SiO2 (Pnma) / r2SCAN / static k value: 8.4; vs measured: SiO2 (MFI zeolite, Pnma): static permittivity 3.1 (pure-silica zeolite, polycrystalline seeded growth film)
trigonal ordered Cd0.5Mg0.5S0.5Se0.5 (P3m1) / r²SCAN+D3(BJ) / static k value: 7.6